Relaxed structures from a DFT study of Al(CH3)3 adsorbed on Al-terminated Al3Ta(110) precovered with 8.6 CH3 per nm²

They can include metastable forms and reference structures, such as a clean host or a free molecule. Learned potentials proposed many of the starting structures, and made any amorphous part.

A slab (Al67C15H45Ta18), relaxed in rev-vdW-DF2 with the first 48 atoms held:
145
Lattice="10.8783 0 0 -2.7196 12.8247 0 0 0 27.5" pbc="T T F"
Al 1.36 2.138 6
Al 4.079 2.138 6
Al 6.799 2.138 6
Al 9.518 2.138 6
Al -1.36 6.412 6
Al 1.36 6.412 6
Al 4.079 6.412 6
Al 6.799 6.412 6
Al -1.36 10.687 6
Al 1.36 10.687 6
Al 4.079 10.687 6
Al 6.799 10.687 6
Al 0 0 7.36
Ta 2.72 0 7.36
Al 5.439 0 7.36
Ta 8.159 0 7.36
Ta 0 4.275 7.36
Al 2.72 4.275 7.36
Ta 5.439 4.275 7.36
Al 8.159 4.275 7.36
Al 0 8.55 7.36
Ta 2.72 8.55 7.36
Al 5.439 8.55 7.36
Ta 8.159 8.55 7.36
Al 1.36 2.138 8.72
Al 4.079 2.138 8.72
Al 6.799 2.138 8.72
Al 9.518 2.138 8.72
Al -1.36 6.412 8.72
Al 1.36 6.412 8.72
Al 4.079 6.412 8.72
Al 6.799 6.412 8.72
Al -1.36 10.687 8.72
Al 1.36 10.687 8.72
Al 4.079 10.687 8.72
Al 6.799 10.687 8.72
Ta 0 0 10.079
Al 2.72 0 10.079
Ta 5.439 0 10.079
Al 8.159 0 10.079
Al 0 4.275 10.079
Ta 2.72 4.275 10.079
Al 5.439 4.275 10.079
Ta 8.159 4.275 10.079
Ta 0 8.55 10.079
Al 2.72 8.55 10.079
Ta 5.439 8.55 10.079
Al 8.159 8.55 10.079
Al 4.068 2.147 11.449
Al 6.817 2.143 11.444
Al 1.367 2.151 11.401
Al 1.346 6.419 11.44
Al 4.094 6.437 11.443
Al 6.806 6.43 11.389
Al 1.343 10.715 11.391
Al 4.049 10.7 11.442
Al 9.544 2.104 11.471
Al 9.506 6.37 11.459
Al -1.365 10.651 11.464
Al 6.789 10.67 11.456
Ta 5.467 4.294 12.693
Ta 2.686 8.569 12.69
Ta 5.41 12.798 12.685
Ta 0.056 4.247 12.807
Ta 8.104 8.493 12.816
Ta -0.002 12.807 12.849
Al 5.462 0.111 12.948
Al 2.778 4.381 12.888
Al -0.056 8.486 12.936
Al 5.364 8.658 12.906
Al 8.148 12.753 12.945
Al 8.208 4.151 12.978
Al 1.378 2.089 14
Al 6.779 6.27 13.987
Al 1.352 10.586 13.984
Al 4.104 2.293 14.235
Al -1.316 6.251 14.233
Al 1.4 6.582 14.211
Al 9.441 1.86 14.253
Al 6.781 2.184 14.254
Al 4.094 6.374 14.257
Al -1.452 10.509 14.25
Al 4.029 10.683 14.26
Al 6.706 10.92 14.282
H 0.294 4.41 15.022
H 7.721 8.668 14.988
H 3.017 0.081 15.108
C 7.013 7.819 15.249
C 1.033 3.595 15.286
C 1.058 12.093 15.298
H 6.066 8.297 15.524
H 1.956 4.109 15.576
H 1.992 12.596 15.575
H 7.478 7.394 16.148
C 9.851 1.521 16.19
C 3.755 2.298 16.231
C 6.915 2.605 16.242
H 0.573 3.143 16.172
C 9.133 5.783 16.154
C 1.187 6.946 16.184
C -1.041 10.04 16.171
C 3.699 10.451 16.239
H 0.646 11.591 16.183
H 8.147 5.304 16.274
C 4.336 6.283 16.255
H -0.047 9.584 16.295
C 6.866 11.01 16.288
H -0.064 1.01 16.353
H 0.256 7.483 16.402
H 2.716 9.997 16.439
H 9.06 0.836 16.528
H 2.764 1.908 16.512
H 7.878 3.073 16.474
H 6.1 3.299 16.486
H -0.996 5.049 16.488
H 5.307 5.832 16.514
H 2.023 7.609 16.453
H -1.778 9.288 16.489
H 3.831 3.329 16.608
H 5.98 11.55 16.647
H 7.746 11.593 16.585
H 3.555 5.651 16.705
H 4.275 7.272 16.735
H 4.456 9.768 16.657
H 4.499 1.695 16.767
H 6.807 1.66 16.801
H 9.819 2.406 16.84
H 1.226 6.057 16.828
H 6.905 10.04 16.801
H 3.759 11.397 16.802
H 9.183 6.631 16.853
H -1.117 10.885 16.873
H 7.522 0.067 18.747
H 5.754 0.306 18.743
H 8.97 4.239 18.741
H 5.572 4.782 18.813
H 4.48 3.388 19.001
Al 6.971 2.598 19.085
H 9.587 2.615 19.146
C 6.698 0.643 19.202
C 8.781 3.337 19.346
C 5.441 3.816 19.327
H 6.654 0.334 20.261
H 8.888 3.649 20.4
H 5.336 4.051 20.402

A slab (Al67C15H45Ta18), relaxed in rev-vdW-DF2 with the first 48 atoms held:
145
Lattice="10.8783 0 0 -2.7196 12.8247 0 0 0 27.5" pbc="T T F"
Al 1.36 2.138 6
Al 4.079 2.138 6
Al 6.799 2.138 6
Al 9.518 2.138 6
Al -1.36 6.412 6
Al 1.36 6.412 6
Al 4.079 6.412 6
Al 6.799 6.412 6
Al -1.36 10.687 6
Al 1.36 10.687 6
Al 4.079 10.687 6
Al 6.799 10.687 6
Al 0 0 7.36
Ta 2.72 0 7.36
Al 5.439 0 7.36
Ta 8.159 0 7.36
Ta 0 4.275 7.36
Al 2.72 4.275 7.36
Ta 5.439 4.275 7.36
Al 8.159 4.275 7.36
Al 0 8.55 7.36
Ta 2.72 8.55 7.36
Al 5.439 8.55 7.36
Ta 8.159 8.55 7.36
Al 1.36 2.138 8.72
Al 4.079 2.138 8.72
Al 6.799 2.138 8.72
Al 9.518 2.138 8.72
Al -1.36 6.412 8.72
Al 1.36 6.412 8.72
Al 4.079 6.412 8.72
Al 6.799 6.412 8.72
Al -1.36 10.687 8.72
Al 1.36 10.687 8.72
Al 4.079 10.687 8.72
Al 6.799 10.687 8.72
Ta 0 0 10.079
Al 2.72 0 10.079
Ta 5.439 0 10.079
Al 8.159 0 10.079
Al 0 4.275 10.079
Ta 2.72 4.275 10.079
Al 5.439 4.275 10.079
Ta 8.159 4.275 10.079
Ta 0 8.55 10.079
Al 2.72 8.55 10.079
Ta 5.439 8.55 10.079
Al 8.159 8.55 10.079
Al 4.068 2.147 11.448
Al 6.816 2.143 11.444
Al 1.367 2.151 11.401
Al 1.346 6.419 11.44
Al 4.094 6.437 11.443
Al 6.806 6.43 11.389
Al 1.343 10.716 11.391
Al 4.049 10.7 11.442
Al 9.544 2.104 11.471
Al 9.505 6.37 11.459
Al -1.365 10.651 11.464
Al 6.789 10.67 11.456
Ta 5.466 4.294 12.693
Ta 2.686 8.569 12.69
Ta 5.41 12.798 12.685
Ta 0.055 4.247 12.807
Ta 8.103 8.493 12.816
Ta -0.002 12.807 12.849
Al 5.462 0.111 12.948
Al 2.777 4.381 12.888
Al -0.056 8.486 12.936
Al 5.364 8.659 12.907
Al 8.148 12.753 12.945
Al 8.208 4.151 12.978
Al 1.377 2.089 14
Al 6.778 6.27 13.988
Al 1.352 10.585 13.985
Al 4.103 2.294 14.235
Al -1.317 6.25 14.234
Al 1.4 6.582 14.211
Al 9.44 1.86 14.252
Al 6.781 2.185 14.254
Al 4.092 6.376 14.255
Al -1.453 10.509 14.25
Al 4.028 10.683 14.26
Al 6.705 10.921 14.282
H 0.292 4.411 15.021
H 7.721 8.669 14.988
H 3.016 0.083 15.107
C 7.013 7.819 15.249
C 1.032 3.596 15.286
C 1.057 12.094 15.297
H 6.066 8.297 15.524
H 1.954 4.109 15.576
H 1.99 12.597 15.575
H 7.479 7.394 16.148
C 9.85 1.52 16.188
C 3.752 2.3 16.23
C 6.915 2.604 16.242
H 0.571 3.144 16.172
C 9.132 5.781 16.156
C 1.185 6.948 16.183
C -1.041 10.041 16.172
C 3.698 10.454 16.24
H 0.644 11.593 16.182
H 8.146 5.303 16.276
C 4.334 6.287 16.253
H -0.047 9.586 16.296
C 6.865 11.009 16.288
H -0.066 1.008 16.352
H 0.254 7.485 16.401
H 2.714 10.001 16.441
H 9.058 0.836 16.526
H 2.762 1.91 16.512
H 7.877 3.075 16.474
H 6.098 3.296 16.487
H -0.997 5.047 16.489
H 5.305 5.836 16.513
H 2.021 7.611 16.453
H -1.778 9.288 16.489
H 3.828 3.333 16.604
H 5.979 11.55 16.647
H 7.745 11.592 16.586
H 3.554 5.655 16.704
H 4.273 7.276 16.732
H 4.454 9.771 16.659
H 4.498 1.699 16.768
H 6.809 1.659 16.801
H 9.819 2.404 16.839
H 1.224 6.058 16.828
H 6.904 10.039 16.801
H 3.757 11.401 16.801
H 9.183 6.629 16.855
H -1.118 10.886 16.873
H 5.609 0.391 18.742
H 9.04 4.139 18.747
H 7.361 0.054 18.771
H 5.691 4.881 18.8
H 4.512 3.555 18.95
Al 6.948 2.615 19.08
C 6.565 0.679 19.21
H 9.562 2.485 19.164
C 5.49 3.92 19.302
C 8.795 3.252 19.354
H 6.491 0.383 20.271
H 8.909 3.563 20.408
H 5.375 4.152 20.376

A slab (Al67C15H45Ta18), relaxed in rev-vdW-DF2 with the first 48 atoms held:
145
Lattice="10.8783 0 0 -2.7196 12.8247 0 0 0 27.5" pbc="T T F"
Al 1.36 2.138 6
Al 4.079 2.138 6
Al 6.799 2.138 6
Al 9.518 2.138 6
Al -1.36 6.412 6
Al 1.36 6.412 6
Al 4.079 6.412 6
Al 6.799 6.412 6
Al -1.36 10.687 6
Al 1.36 10.687 6
Al 4.079 10.687 6
Al 6.799 10.687 6
Al 0 0 7.36
Ta 2.72 0 7.36
Al 5.439 0 7.36
Ta 8.159 0 7.36
Ta 0 4.275 7.36
Al 2.72 4.275 7.36
Ta 5.439 4.275 7.36
Al 8.159 4.275 7.36
Al 0 8.55 7.36
Ta 2.72 8.55 7.36
Al 5.439 8.55 7.36
Ta 8.159 8.55 7.36
Al 1.36 2.138 8.72
Al 4.079 2.138 8.72
Al 6.799 2.138 8.72
Al 9.518 2.138 8.72
Al -1.36 6.412 8.72
Al 1.36 6.412 8.72
Al 4.079 6.412 8.72
Al 6.799 6.412 8.72
Al -1.36 10.687 8.72
Al 1.36 10.687 8.72
Al 4.079 10.687 8.72
Al 6.799 10.687 8.72
Ta 0 0 10.079
Al 2.72 0 10.079
Ta 5.439 0 10.079
Al 8.159 0 10.079
Al 0 4.275 10.079
Ta 2.72 4.275 10.079
Al 5.439 4.275 10.079
Ta 8.159 4.275 10.079
Ta 0 8.55 10.079
Al 2.72 8.55 10.079
Ta 5.439 8.55 10.079
Al 8.159 8.55 10.079
Al 4.08 2.139 11.343
Al 6.799 2.141 11.434
Al 9.55 2.134 11.449
Al 1.341 6.421 11.436
Al 6.787 6.425 11.413
Al 9.493 6.372 11.438
Al 1.345 10.682 11.408
Al 6.806 10.691 11.421
Al 1.395 2.139 11.549
Al 4.09 6.441 11.458
Al -1.363 10.668 11.478
Al 4.068 10.69 11.454
Ta 8.162 0.018 12.655
Ta 0.008 4.263 12.739
Al 5.478 0.012 12.848
Ta 5.434 4.256 12.849
Ta 8.108 8.523 12.79
Ta 2.68 8.566 12.83
Ta 0.034 12.822 12.849
Al 0.009 0.077 12.937
Al 2.733 4.434 12.858
Al -0.061 8.441 12.887
Al 5.382 8.683 12.942
Al 8.185 4.154 12.97
Al 3.996 2.215 13.921
Al 6.778 6.322 14.017
Al 1.403 10.612 13.971
Al 6.823 10.885 14.133
Al 6.756 1.973 14.191
Al 9.447 2.039 14.213
Al -1.309 6.252 14.159
Al 1.369 6.427 14.22
Al 4.083 6.423 14.287
Al -1.393 10.451 14.292
Al 4.209 10.907 14.268
H 0.347 4.26 14.74
Al 1.381 1.515 14.832
H 7.797 8.689 14.948
C 1.142 3.5 15.081
H 2.069 4.066 15.228
C 2.189 9.029 15.191
H 3.214 0.092 15.301
C 7.073 7.869 15.262
C 1.136 12.028 15.383
H 6.154 8.396 15.542
H 3.155 8.678 15.549
H 1.421 8.357 15.558
H 2.133 12.393 15.634
H 2.047 9.929 15.81
Al 5.517 3.79 15.851
C 9.128 5.776 16.045
H 7.114 0.715 16.13
H 0.723 3.399 16.096
H 8.138 5.314 16.11
C 7.195 11.192 16.091
C 6.39 1.538 16.201
C 9.331 2.279 16.217
H 7.564 7.477 16.161
C -0.971 9.844 16.179
H 0.713 11.458 16.218
H 3.321 2.164 16.32
H -1.035 4.999 16.343
C 1.158 6.423 16.266
C 4.328 6.627 16.288
H -0.061 9.238 16.252
C 4.16 10.873 16.301
H 6.594 12.082 16.314
H 5.419 1.086 16.42
H 8.536 3.007 16.413
H 8.22 11.44 16.361
H -1.805 9.192 16.482
H 5.383 6.627 16.568
H 0.322 7.055 16.593
C 1.26 0.854 16.735
H 9.039 1.323 16.673
C 3.881 3.019 16.735
H 0.97 5.418 16.656
H 3.908 7.561 16.691
H 4.58 9.927 16.681
H 6.866 10.364 16.734
H 4.795 11.676 16.69
H 10.213 2.627 16.761
H 3.846 5.811 16.846
H 9.178 6.582 16.791
H 2.055 6.805 16.757
H 3.18 11.003 16.778
H -0.906 10.639 16.936
H 1.939 0.039 17.018
H 0.243 0.528 16.978
H 3.13 3.786 16.979
H 6.708 2.102 17.087
H 1.487 1.701 17.402
C 6.449 4.559 17.466
H 6.739 5.615 17.487
H 4.284 2.635 17.689
H 7.333 3.984 17.782
H 5.68 4.432 18.248

A slab (Al67C15H45Ta18), relaxed in rev-vdW-DF2 with the first 48 atoms held:
145
Lattice="10.8783 0 0 -2.7196 12.8247 0 0 0 27.5" pbc="T T F"
Al 1.36 2.138 6
Al 4.079 2.138 6
Al 6.799 2.138 6
Al 9.518 2.138 6
Al -1.36 6.412 6
Al 1.36 6.412 6
Al 4.079 6.412 6
Al 6.799 6.412 6
Al -1.36 10.687 6
Al 1.36 10.687 6
Al 4.079 10.687 6
Al 6.799 10.687 6
Al 0 0 7.36
Ta 2.72 0 7.36
Al 5.439 0 7.36
Ta 8.159 0 7.36
Ta 0 4.275 7.36
Al 2.72 4.275 7.36
Ta 5.439 4.275 7.36
Al 8.159 4.275 7.36
Al 0 8.55 7.36
Ta 2.72 8.55 7.36
Al 5.439 8.55 7.36
Ta 8.159 8.55 7.36
Al 1.36 2.138 8.72
Al 4.079 2.138 8.72
Al 6.799 2.138 8.72
Al 9.518 2.138 8.72
Al -1.36 6.412 8.72
Al 1.36 6.412 8.72
Al 4.079 6.412 8.72
Al 6.799 6.412 8.72
Al -1.36 10.687 8.72
Al 1.36 10.687 8.72
Al 4.079 10.687 8.72
Al 6.799 10.687 8.72
Ta 0 0 10.079
Al 2.72 0 10.079
Ta 5.439 0 10.079
Al 8.159 0 10.079
Al 0 4.275 10.079
Ta 2.72 4.275 10.079
Al 5.439 4.275 10.079
Ta 8.159 4.275 10.079
Ta 0 8.55 10.079
Al 2.72 8.55 10.079
Ta 5.439 8.55 10.079
Al 8.159 8.55 10.079
Al 6.816 2.144 11.449
Al 1.367 2.151 11.402
Al 1.346 6.418 11.439
Al 4.094 6.435 11.443
Al 6.806 6.428 11.391
Al 1.343 10.715 11.39
Al 4.05 10.699 11.441
Al 4.068 2.147 11.45
Al 9.543 2.106 11.476
Al 9.506 6.37 11.46
Al -1.366 10.653 11.453
Al 6.789 10.671 11.453
Ta 5.465 4.295 12.694
Ta 2.688 8.567 12.688
Ta 5.411 12.798 12.683
Ta 0.055 4.247 12.808
Ta 8.105 8.494 12.817
Al 5.46 0.108 12.944
Al 2.777 4.379 12.889
Al -0.053 8.487 12.937
Al 5.365 8.651 12.905
Ta -0.005 12.804 12.851
Al 8.146 12.76 12.945
Al 8.206 4.148 12.981
Al 1.376 2.087 14.002
Al 6.779 6.27 13.994
Al 1.358 10.588 13.982
Al 4.099 2.291 14.244
Al -1.316 6.247 14.238
Al 1.401 6.579 14.204
Al -1.448 10.513 14.224
Al 9.435 1.847 14.277
Al 6.777 2.167 14.257
Al 4.095 6.372 14.261
Al 4.033 10.681 14.251
Al 6.71 10.911 14.265
H 0.285 4.406 15.028
H 7.724 8.667 14.99
H 3.02 0.062 15.142
C 1.031 3.596 15.287
C 7.016 7.819 15.258
C 1.073 12.085 15.314
H 6.07 8.3 15.531
H 1.952 4.112 15.575
H 2.007 12.596 15.574
C 9.842 1.536 16.22
C 3.745 2.299 16.241
C 6.905 2.616 16.221
H 0.576 3.135 16.171
C 9.145 5.795 16.166
C 1.18 6.972 16.17
H 7.481 7.398 16.159
C -1.073 10.079 16.172
C 3.71 10.448 16.23
H 0.694 11.574 16.209
H 8.162 5.314 16.295
C 4.323 6.285 16.262
H -0.085 9.622 16.32
C 6.853 11.027 16.267
H -0.073 1.032 16.401
H 0.252 7.521 16.373
H 2.02 7.632 16.434
H 2.733 9.983 16.432
H 2.758 1.901 16.523
H 7.855 3.104 16.465
H 6.099 3.322 16.463
H -0.979 5.068 16.504
H 5.288 5.827 16.531
H -1.842 9.366 16.499
H 9.049 0.856 16.562
H 3.815 3.332 16.616
H 5.964 11.57 16.611
H 7.725 11.62 16.565
H 3.53 5.663 16.704
H 4.266 7.277 16.737
H 4.473 9.776 16.654
H 4.499 1.704 16.774
H 1.205 6.094 16.831
H 6.89 10.065 16.795
H -1.156 11.009 16.761
H 3.757 11.399 16.787
H 6.804 1.729 16.867
H 9.799 2.433 16.855
H 9.195 6.653 16.852
H 2.07 0.006 18.452
H 1.664 10.457 18.602
H 1.17 8.747 18.669
H -2.367 12.458 18.759
H 8.804 7.958 18.882
H 7.571 9.248 18.916
Al -0.914 10.286 18.982
C 0.978 9.746 19.091
C -1.335 12.217 19.062
C 8.556 8.945 19.307
H -1.22 12.576 20.1
H 1.285 9.702 20.151
H 8.425 8.788 20.392

A slab (Al67C15H45Ta18), relaxed in rev-vdW-DF2 with the first 48 atoms held:
145
Lattice="10.8783 0 0 -2.7196 12.8247 0 0 0 27.5" pbc="T T F"
Al 1.36 2.138 6
Al 4.079 2.138 6
Al 6.799 2.138 6
Al 9.518 2.138 6
Al -1.36 6.412 6
Al 1.36 6.412 6
Al 4.079 6.412 6
Al 6.799 6.412 6
Al -1.36 10.687 6
Al 1.36 10.687 6
Al 4.079 10.687 6
Al 6.799 10.687 6
Al 0 0 7.36
Ta 2.72 0 7.36
Al 5.439 0 7.36
Ta 8.159 0 7.36
Ta 0 4.275 7.36
Al 2.72 4.275 7.36
Ta 5.439 4.275 7.36
Al 8.159 4.275 7.36
Al 0 8.55 7.36
Ta 2.72 8.55 7.36
Al 5.439 8.55 7.36
Ta 8.159 8.55 7.36
Al 1.36 2.138 8.72
Al 4.079 2.138 8.72
Al 6.799 2.138 8.72
Al 9.518 2.138 8.72
Al -1.36 6.412 8.72
Al 1.36 6.412 8.72
Al 4.079 6.412 8.72
Al 6.799 6.412 8.72
Al -1.36 10.687 8.72
Al 1.36 10.687 8.72
Al 4.079 10.687 8.72
Al 6.799 10.687 8.72
Ta 0 0 10.079
Al 2.72 0 10.079
Ta 5.439 0 10.079
Al 8.159 0 10.079
Al 0 4.275 10.079
Ta 2.72 4.275 10.079
Al 5.439 4.275 10.079
Ta 8.159 4.275 10.079
Ta 0 8.55 10.079
Al 2.72 8.55 10.079
Ta 5.439 8.55 10.079
Al 8.159 8.55 10.079
Al 6.791 2.122 11.345
Al 4.063 2.123 11.367
Al -1.353 10.704 11.45
Al 1.393 10.689 11.433
Al 4.098 10.688 11.428
Al 6.84 10.693 11.43
Al 1.348 2.15 11.471
Al 9.519 2.15 11.478
Al 1.349 6.417 11.539
Al 4.084 6.402 11.478
Al 9.514 6.409 11.491
Al 6.788 6.432 11.627
Ta 2.744 0.004 12.703
Ta 2.798 8.563 12.708
Ta 5.435 12.807 12.675
Ta 5.38 4.198 12.76
Ta 8.247 8.588 12.759
Al 8.09 4.174 12.867
Ta -0.075 4.29 12.869
Al 5.481 8.712 12.879
Al 0.086 8.758 12.904
Al 2.709 12.682 12.926
Al 2.654 4.23 12.966
Al -2.705 12.809 12.956
Al 6.768 1.968 13.912
Al 4.08 2.028 13.961
Al -1.097 6.614 14.246
Al 4.315 6.568 14.222
Al 9.43 1.84 14.305
Al 1.4 2.029 14.293
Al 1.432 10.631 14.317
Al 6.841 10.67 14.252
Al 4.126 10.802 14.251
Al -1.302 10.858 14.288
Al 1.576 6.648 14.364
H 7.327 8.096 14.626
H -0.345 3.872 14.982
H 7.406 6.401 15.009
C 8.051 7.297 14.967
Al 5.948 4.505 15.228
C -0.988 4.778 15.188
H 8.905 4.398 15.483
H -0.527 8.404 15.714
C 0.148 7.538 15.778
H 3.108 4.871 15.864
C 2.271 5.576 15.962
H 8.295 7.616 15.994
H 1.124 8.023 15.953
C 4.045 11.743 16.045
H 3.205 12.453 16.028
H -0.504 5.165 16.099
C 4.861 7.085 16.112
H 4.969 12.329 16.123
H 1.405 4.959 16.239
H 5.872 7.497 16.204
C 6.595 10.187 16.2
C -1.511 11.423 16.211
C 9.305 1.777 16.315
C 1.651 2.245 16.279
H 4.155 7.911 16.314
C 1.381 10.431 16.327
H -2.393 12.071 16.314
H 5.657 9.657 16.399
H -0.624 12.024 16.449
H 2.679 2.574 16.506
H 7.424 9.539 16.516
H 8.245 1.69 16.604
H 2.223 9.787 16.629
H 9.794 0.848 16.654
H -0.074 6.967 16.692
H 0.459 9.993 16.718
H 1.516 1.262 16.755
H 0.968 2.958 16.759
H 2.482 6.258 16.799
H 6.609 11.084 16.833
H 1.514 11.409 16.811
H 9.746 2.61 16.877
H 4.715 6.352 16.917
H 3.951 11.105 16.934
H -1.6 10.617 16.953
C 6.421 4.296 17.133
H 4.729 1.521 17.218
H 6.858 3.306 17.333
H 7.119 5.067 17.493
H 5.479 4.425 17.699
C 4.809 1.238 18.285
H 5.634 0.514 18.365
H 3.871 0.708 18.523
H 2.965 4.173 18.635
Al 5.05 2.823 19.431
C 3.58 4.132 19.549
H 3.924 5.154 19.777
H 7.518 2.515 20.149
H 2.898 3.843 20.368
C 6.623 2.973 20.599
H 6.866 4.016 20.853
H 6.451 2.447 21.555

A slab (Al67C15H45Ta18), relaxed in rev-vdW-DF2 with the first 48 atoms held:
145
Lattice="10.8783 0 0 -2.7196 12.8247 0 0 0 25" pbc="T T F"
Al 1.36 2.138 6
Al 4.079 2.138 6
Al 6.799 2.138 6
Al 9.518 2.138 6
Al -1.36 6.412 6
Al 1.36 6.412 6
Al 4.079 6.412 6
Al 6.799 6.412 6
Al -1.36 10.687 6
Al 1.36 10.687 6
Al 4.079 10.687 6
Al 6.799 10.687 6
Al 0 0 7.36
Ta 2.72 0 7.36
Al 5.439 0 7.36
Ta 8.159 0 7.36
Ta 0 4.275 7.36
Al 2.72 4.275 7.36
Ta 5.439 4.275 7.36
Al 8.159 4.275 7.36
Al 0 8.55 7.36
Ta 2.72 8.55 7.36
Al 5.439 8.55 7.36
Ta 8.159 8.55 7.36
Al 1.36 2.138 8.72
Al 4.079 2.138 8.72
Al 6.799 2.138 8.72
Al 9.518 2.138 8.72
Al -1.36 6.412 8.72
Al 1.36 6.412 8.72
Al 4.079 6.412 8.72
Al 6.799 6.412 8.72
Al -1.36 10.687 8.72
Al 1.36 10.687 8.72
Al 4.079 10.687 8.72
Al 6.799 10.687 8.72
Ta 0 0 10.079
Al 2.72 0 10.079
Ta 5.439 0 10.079
Al 8.159 0 10.079
Al 0 4.275 10.079
Ta 2.72 4.275 10.079
Al 5.439 4.275 10.079
Ta 8.159 4.275 10.079
Ta 0 8.55 10.079
Al 2.72 8.55 10.079
Ta 5.439 8.55 10.079
Al 8.159 8.55 10.079
Al 6.779 2.153 11.344
Al 1.314 2.121 11.43
Al 4.048 2.151 11.408
Al -1.322 6.412 11.42
Al 4.059 6.42 11.388
Al 1.377 10.703 11.446
Al 4.099 10.705 11.371
Al 9.491 2.118 11.451
Al 6.802 6.399 11.474
Al -1.355 10.696 11.452
Al 6.813 10.668 11.472
Al 1.357 6.391 11.668
Ta 2.716 0.035 12.676
Ta -0.083 4.166 12.743
Ta 8.133 0.024 12.784
Al 5.407 0.065 12.83
Ta 5.349 4.246 12.813
Ta 8.255 8.532 12.826
Al 2.631 4.132 12.89
Al 8.097 4.304 12.94
Al 5.525 8.478 12.907
Ta 2.792 8.626 12.903
Al 0.086 8.737 12.987
Al 8.15 12.811 12.965
Al 4.095 10.714 13.908
Al 6.803 2.23 13.956
Al 3.829 6.266 13.989
Al -1.356 6.4 13.962
Al 4.085 2.009 14.138
Al 9.532 2.022 14.242
Al 1.389 2.111 14.252
Al 6.617 6.273 14.267
Al 6.9 10.527 14.274
Al -1.299 10.907 14.251
Al 1.362 10.908 14.284
H 0.274 4.318 14.898
H 7.915 0.103 15.069
C -0.349 5.202 15.199
Al 1.819 7.624 15.213
C 8.978 7.964 15.27
C 4.434 12.137 15.293
C 3.668 8.805 15.421
H 4.568 8.189 15.524
H 8.097 8.556 15.502
H 3.497 12.642 15.53
H -1.016 8.532 15.562
H 3.975 9.812 15.739
H 0.331 5.777 15.831
H 3.758 0.741 15.871
H 9.755 4.779 15.861
H 3.854 5.33 15.864
C 2.949 5.961 15.922
Al 5.317 3.443 16.021
H 2.152 5.215 16.023
H 8.896 7.111 15.97
H 7.648 1.961 16.082
H -0.101 0.875 16.244
C 9.834 1.428 16.169
C 1.652 2.623 16.195
C -1.402 11.332 16.227
H 4.834 11.661 16.194
C 4.424 1.513 16.285
H 2.544 3.242 16.335
H 7.931 3.694 16.275
C 6.513 6.598 16.259
H 3.081 8.6 16.347
C 6.636 10.314 16.283
C 1.64 10.946 16.296
C 7.187 2.898 16.425
H -0.639 12.105 16.387
H 9.05 0.735 16.509
H -2.363 11.776 16.496
H 5.337 0.984 16.59
H 0.798 3.212 16.553
H 5.501 6.378 16.615
H 6.725 7.633 16.553
H 5.737 9.754 16.567
H 7.49 9.783 16.724
H 2.667 10.837 16.661
H 1.276 11.891 16.707
H 7.19 5.947 16.84
H 1.039 10.163 16.77
H 6.605 11.288 16.793
H 1.744 1.745 16.85
H 9.873 2.252 16.894
H 3.094 6.457 16.893
H -1.204 10.505 16.925
C 0.921 7.787 17.023
H 0.048 8.443 17.116
H 3.898 1.848 17.187
H 0.618 6.796 17.398
H 7.102 2.72 17.516
H 1.671 8.162 17.741
C 4.673 4.178 17.775
H 3.585 4.199 17.915
H 5.083 5.147 18.087
H 5.076 3.419 18.472
